First-principles data

When a Zr-on-In substitution (Zr(In)) in InCd2AgSe4 [No. 121] (1/4 substitution) is calculated with LDA (remark: doubtful), the net spin moment of the cell is 0.180 μB and the largest spin moment on one atom is 0.145 μB.

We ran r2SCAN on a K-on-Zr substitution (K(Zr)) in orthorhombic calcium zirconate [No. 62] (1/8 substitution) and found that its net spin moment of the cell is 3 μB and its largest spin moment on one atom is 0.642 μB.